{"compound": "bare RuAl(110)", "system": "surface Ru atom (bonded to H, 6 Al and 4 Ru; level with the adsorbate-free surface's top heavy atom; one of 2 alike) beside reacted HF (split into F (on Al and Ru) and H (on Ru)), coverage 1.00 per nm²", "method": "PBEsol ΔSCF on r2SCAN+rVV10 geometries", "remark": "its lab check passed, but had no case like this; other products may be lower", "Ru 3d5/2 relative binding energy (substrate line set to zero) [eV]": -0.05}